Compound, Space group, System, Functional, Result
MgZnS2, P3m1, +3% uniaxial strain along [1-100], r2SCAN meta-GGA, average lateral strain -0.926 %
tetragonal ordered Al0.5In0.25Ga0.25, P4/mmm, -, DFT-LDA, volume 18 Å³/atom